Computed values

Calculations on VCo4Ni15 [P4/mmm] with r2SCAN yield a net spin moment of 0.0 μB per atom.

Calculations on FeSbO4 [Cmmm] with r2SCAN+U yield a net spin moment of 0.0 μB per atom.

Calculations on tetragonal ZrTi2In4 [I4/mmm, #139] with r2SCAN yield a net spin moment of 0.2 μB per atom.

Calculations on rhombohedral Ti2MoCo6Ni3 [R3m, #160] with r2SCAN yield a net spin moment of 0.3 μB per atom.